Simulation summary

When Cu2InGaS4 in I-4, No. 82 is calculated with r²SCAN, the Frohlich mass (hole) is 1.1 m_e and the m_e* (Fröhlich model) is 0.14 m_e.

When AgCuIn2Sn2S8 in Imm2, No. 44 is calculated with r²SCAN, the average on-site IFC (Ag) is 64 N/m, the average on-site IFC (Cu) is 34 N/m, the average on-site IFC (In) is 127 N/m, the average on-site IFC (Sn) is 161 N/m and the average on-site IFC (S) is 126 N/m.